Simulation summary

compound; symmetry; method; lowest zone-center optical phonon frequency (negative if imaginary) [cm⁻¹]; relative permittivity ε_r (electronic contribution, averaged over directions); orientationally averaged refractive index in the long-wavelength limit; birefringence Δn (n_e − n_o)
La2Cs2SSe3; P3m1; r2SCAN+D3(BJ); 33.00; 4.754; 2.180; -0.178